Computed values

* amorphous In3GaZn2O8 capped with amorphous HfO2, model's 3 O atoms bonded to two Zn, one Ga and one In in the amorphous In3GaZn2O8 in a stack: PBEsol on HSE06 geometries (remark: atoms' shifts narrowly missed their lab check; one small model of the interface) mean initial-state O 1s binding energy shift relative to the average in the amorphous In3GaZn2O8 interior 0.06 eV, lowest initial-state O 1s BE shift with respect to the average line position inside the a-In3GaZn2O8 -0.28 eV, highest initial-state contribution to the oxygen 1s binding-energy shift relative to the mean line inside the a-In3GaZn2O8 0.27 eV
* amorphous InGaZnO4 generated with a cooling rate of 3 K/ps, 24 In atoms, defect-free, quenched sample 7: LAK on r2SCAN geometries (remark: such values missed their lab check, which had only other elements; a learned potential made the glass) mean absolute C_Q(¹¹⁵In) (all sites) 179 MHz, ⟨abs(C_Q)⟩ of ¹¹⁵In over the 9 sites with 5 In–O bonds each 167 MHz, ⟨abs(C_Q)⟩ of ¹¹⁵In over the 13 sites with 6 In–O bonds each 181 MHz
* gas-phase dissociative electron attachment e⁻ + SnMe2 → SnMe + CH3⁻: CCSD(T)//ωB97X-D3(BJ) (remark: not checked against measurements) thermodynamic threshold (T = 0 K) 2.31 eV
* the reaction Ni(CH3N(CH3)CH2CHN(CH3)CH3)* → Ni* + CH3N(CH3)CH2CHN(CH3)CH3* on Si-terminated NiSi2(111): RPBE//rev-vdW-DF2 (remark: this method puts whole depositions too far uphill) ΔrE for separately adsorbed species 0.02 eV
* a single W adatom on Mo(110) with In in a quarter of its top layer: transition-state theory on RPBE with r2SCAN+rVV10's prefactor (remark: not checked against measurements; the added element's arrangement is assumed) Γ_hop per path in the easiest direction at 25 °C 1e-23 s⁻¹, Γ_hop per path in the easiest direction at 100 °C 1.7e-16 s⁻¹, Γ_hop per path in the easiest direction at 250 °C 2.9e-08 s⁻¹, Γ_hop per path in the easiest direction at 400 °C 0.0011 s⁻¹
* Si(100)-(2×1) with H-Si-Si-H surface dimers (one H per dimer atom), Ge2H6 adsorbed, 1.18 nm² cell: rev-vdW-DF2//r2SCAN+rVV10 (remark: not checked against measurements) E_ads of the molecule (negative = bound) -0.35 eV
* gaseous Hf(NMe2)4, name: tetrakis(dimethylamido)hafnium (TDMAH): PBE0-D3(BJ)//ωB97X-D3(BJ) (remark: not checked against measurements; the ion is at best metastable) adiabatic electron affinity (EA_a) -0.66 eV, negative-ion vertical detachment energy 0.46 eV
* vitreous HfO2, one H2O molecule, at one cell's lowest site, centred 2.08 Å from the nearest atom of the undisturbed glass, closest contact H to O 1.43 Å: PBE0-D3(BJ) on r2SCAN+rVV10 geometries (remark: not checked against measurements; a learned potential made the glass; bonds of the glass change; for the intact gas, which may also react with the glass) E_sol (vs. free gas, < 0 if bound) -0.80 eV
* Si nitride Si-N scission by HCl (Si(NHSiH3)2F-NHSiH3 cluster, aqueous phase), 3 further explicit waters, etchant at 1 mol/L, its parts already together, associative path: ωB97M-V/SMD//B3LYP-D4 (remark: this method missed its lab check) Gibbs free energy of the reactant complex relative to the separated reactants at 25 °C 26.7 kJ/mol, relative Gibbs energy of TS1 (Si-Cl formation, 25 °C, separated reactants taken as zero) 32.0 kJ/mol, ΔG of the adduct intermediate with respect to the separate reactants at 25 °C 22.7 kJ/mol, relative free energy of TS2 at 25 °C (Si-N cleavage, separated reactants taken as zero) 48.3 kJ/mol, relative Gibbs energy of the post-reaction complex (25 °C, separated reactants as zero) 4.2 kJ/mol
* bixbyite In2O3, nearest-neighbor Ti_In–O_i pair, charge 0, spin 1/2, on the In site with 6 O at a mean 2.19 Å, about C1 symmetry, nucleus: O with 1 Ti at 1.85 Å, 1 O at 2.04 Å and 1 In at 2.15 Å, part of the defect and with the most spin: DD-PBE0 on HSE06 geometries (remark: this charge is never the stable one) Fermi contact hyperfine coupling a_iso of ¹⁷O -47.9 MHz, ¹⁷O anisotropic HFCC A_aniso (A∥ = A_iso + 2A_aniso) -85.7 MHz, ¹⁷O NQCC -7.40 MHz, spin-up minus spin-down electron count in the atom's Voronoi cell 0.536 electrons
* the gas-phase dissociation GaMeCl → GaMe + Cl: r2SCAN-D4//ωB97X-D3(BJ) (remark: not checked against measurements) BDE(0 K) 3.17 eV
* β-Si3N4, Nb_Si, net spin 0 μB at charge +1 and 1 μB at charge 0: DD-r2SCAN (remark: such values missed their lab check) reorganization energy in charge state +1, from the optimized geometry of charge state 0 0.75 eV, Huang–Rhys factor S for relaxation in charge state +1 from the geometry of charge state 0 11, ħΩ (charge +1, +1/0 configuration coordinate) 56 meV, reorganization energy in charge state 0, from the optimized geometry of charge state +1 0.75 eV, Huang–Rhys factor S for relaxation in charge state 0 from the geometry of charge state +1 12, ħΩ (charge 0, +1/0 configuration coordinate) 54 meV
* Cr(CO)6 adsorbed on bare NiSi(010), in the setting Pnma, whose b is the shortest axis, coverage 0.89 per nm², reacted: split into CrC5O5 (on Ni and Si) and CO (on Ni), 1 Cr-C bond opened: r2SCAN+rVV10 (remark: not checked against measurements; the thin slab distorts; the surface is metastable, as it has a lower form; other products may be lower) adsorption energy of the reacted state relative to the gas-phase molecule (negative if exothermic) -1.97 eV
* the reaction IrF* → Ir* + F* on Ir(111) precovered with 2.9 I per nm², 1.03 nm² cell: r2SCAN+rVV10//rev-vdW-DF2 (remark: this method puts whole depositions too far uphill) ΔrE for separately adsorbed species 0.94 eV
* an extra Sr atom in amorphous Al2O3, mean over cells' lowest sites: r²SCAN (remark: not checked against measurements; a learned potential made the glass; charge or spin leaves the guest in some cells; a charge between them is left out, as it didn't stay on the guest) (2+/0) defect level above the top of the valence band 3.81 eV
* wurtzite-type AlN with zinc substituted on 4.17% and hafnium on 4.17% of the cation sites, stress-free, one quasi-random Al44Zn2Hf2N48 cell: r2SCAN+rVV10 ECN of N 3.9, average length of bonds to N 1.900 Å
* SiH2(NMe2)2 adsorbed on Ru(0001), with a full layer of H in fcc hollows, coverage 0.99 per nm², intact: r2SCAN+rVV10 (remark: not checked against measurements) electronic adsorption energy ΔE_ads, exothermic negative -0.64 eV
* Hf(MeCp)2Me(OMe) adsorbed on bare β-Mo2N(001), coverage 0.69 per nm², intact: rev-vdW-DF2 (remark: the same calculation in r2SCAN+rVV10 missed its lab check; partly dissociated, with a bond stretched by over 18%; the surface is metastable, as it has a lower form; at best metastable, as a reacted form is lower in r2SCAN+rVV10) electronic adsorption energy ΔE_ads, exothermic negative -2.14 eV
* electron-induced heterolytic cleavage CClI2 → CI2⁺ + Cl⁻ in the gas phase: PBE0-D3(BJ)//ωB97X-D3(BJ) (remark: not checked against measurements) thermodynamic threshold (T = 0 K) 7.79 eV
* monoclinic ZrO2, As_O, charge -1, on the O site with 3 Zr at 2.05 to 2.16 Å, atom: O with 3 Zr at 2.09 to 2.20 Å and 1 O at 2.67 Å, 2.7 Å from the defect: HSE06 ΔSCF on r2SCAN geometries (remark: such values missed their lab check) O 1s core-level shift relative to the same site in the perfect crystal -0.65 eV, O 1s core-level binding energy shift relative to the average over O sites in the perfect crystal -0.90 eV
* transition state of the gas-phase reaction MoF6 + cyclo[NHSiH2NHSiH2] → Mo(cyclo[NSiH2NHSiH2])F5 + HF, singlet path; second reactant: a molecular model of a silazane ring of two Si; surface modeled: silicon nitride: ωB97X-D3(BJ) magnitude of the imaginary wavenumber 369 cm^-1, net Hirshfeld charge on the first reactant moiety -0.08 e
* Y3Ni6Ga2 (Im-3m), r2SCAN structure: r²SCAN ballistic conductance per unit area across the (001) plane 0.292 ×10¹⁵ S/m², ballistic conductance per unit area across the (110) plane 0.298 ×10¹⁵ S/m², ballistic conductance per unit area across the (111) plane 0.301 ×10¹⁵ S/m²
* elementary step CH3C(O)NCH2* + O* → CH3C(O)NCH* + OH* on Co(0001): r2SCAN+rVV10//rev-vdW-DF2 (remark: not checked against measurements) ΔrE for separately adsorbed species 0.02 eV
* interstitial Ir solute atom in hydrogenated amorphous silicon carbonitride SiCN:H (39% H), mean over cells' lowest sites: PBEsol on r2SCAN geometries (remark: not checked against measurements; the glass is a bond-switching model; inside a band) (3+/+) defect level above the top of the valence band -0.48 eV
* amorphous silicon oxycarbide with 9% C and no H (modelled as Si42C10O64), reaction Si-O + NH3 → Si-NH2 + H-O of one molecule with one Si-O bond, at one 1.61 Å bond picked as typical, with the attacked Si bonded to 4 O, and the leaving O to 2 Si at an angle of 129° to the bond: r2SCAN+rVV10 (remark: this method missed its lab check on reaction energies; the glass is a bond-switching model; the attacked bond doesn't fully break) reaction energy relative to the gas-phase molecule and the pristine glass (negative = exothermic) 0.81 eV
* splitting of a free SiH2BrI molecule into neutral SiHBrI and H fragments: B2GP-PLYP-D3(BJ)//ωB97X-D3(BJ) (remark: not checked against measurements) BDE(0 K) 3.63 eV
* nitrogen vacancy near the Al2O3/GaN(0001) interface, 1.5 Å into the GaN from interface 1, the Ga face, (0001), of GaN against Al2O3, at a site bonded to 4 Ga: r²SCAN (remark: one site in one model; shallow levels aren't counted; the defect moves or rebonds away from this site; includes a wider rearrangement of the stack) stable charge state q at EF = EV (GaN) 3 e, stable charge state for the Fermi level at the GaN conduction band minimum 1 e
* amorphous SiO2 with 4.1×10¹⁴ OH/cm², reaction O-[C5H13O2Si]* + Mo(NtBu)2(NMe2)2 → O-Mo(NtBu)2(NMe2)* + [C5H13O2Si]NMe2 (Mo(NtBu)2(NMe2)2 = bis(tert-butylimido)bis(dimethylamido)molybdenum) at a full inhibitor layer of trimethoxy(propyl)silane (bound by Si(nPr)(OMe)3 + H* → SiC5H13O2* + CH4O; 2.8 per nm²), 1.45 nm² cell, gas at 10 Pa: transition-state theory on optB88-vdW//r2SCAN+rVV10 (remark: not checked against measurements; from a constrained structure, not a true saddle; one patch of a glass that a learned potential made; the slab has a lower form; with estimated vibrations) Ea(from adsorbed state, 250 °C) in the Arrhenius rate law 4.93 eV, log k (base 10, k in s⁻¹) for the surface reaction from the adsorbed state at 250 °C -39.7, log10 of the reaction probability per surface collision at 250 °C -49.7
* amorphous In-Ga mixed oxide with a molar In-to-Ga ratio of 3:1, O atom (bonded to 3 In; to 4 In without the defect; 2.81 Å from the defect) at an O vacancy holding one H (charge -1; as H on metal; the missing O was bonded to 1 In and 2 Ga; nearest metals Ga at 1.8 Å, In at 2.0 Å, Ga at 2.7 Å, Ga at 3.0 Å and Ga at 3.5 Å): LAK on r2SCAN geometries (remark: such values missed their lab check; a learned potential made the glass; it may ionize in a larger cell; metals trap two of the electrons, and in HSE06 such forms are almost never as stable as charge +1) ¹⁷O quadrupole coupling constant (C_Q) 2.96 MHz
* HfN (Fm-3m), vacancy-mediated Co diffusion, on N's site, paired with a vacancy of N: optB86b-vdW on r2SCAN geometries (remark: not checked against measurements; activation energies built on it missed their lab check) migration barrier in all three dimensions 2.94 eV, energy of the highest solute–vacancy exchange transition state above the lowest-energy solute–vacancy pair 2.83 eV
* clean RuAl(110), surface Ru atom (bonded to 6 Al and 4 Ru, and to Cl and W of the adsorbate; 0.2 Å above the adsorbate-free surface's top heavy atom; one of 2 alike) beside reacted WOCl4 (split into Cl3OW (on Al and Ru) and Cl (on Al and Ru)), coverage 1.00 per nm²: PBEsol ΔSCF on r2SCAN+rVV10 geometries (remark: its lab check passed, but had no case like this; other products may be lower) ΔBE(Ru 3d5/2) vs. the substrate peak 0.48 eV
* Si(001) surface covered with SiO2, Si dangling bond (backed by three Si, a model of the Pb1 centre) with added NH2 near the interface, 0.7 Å into the Si from interface 2: r²SCAN (remark: one site in one model; the site was built around H, so may be tight; a lower structure may be missing; not checked against measurements) passivation reaction energy (negative if exothermic) exchanging atoms with N2 molecules and H2 molecules (Fermi level at mid-gap of Si) -2.24 eV, NH3 passivation energy E_pass with 1/2 H2 evolved (EF = Ev + Eg/2 of Si, exothermic if negative) -1.25 eV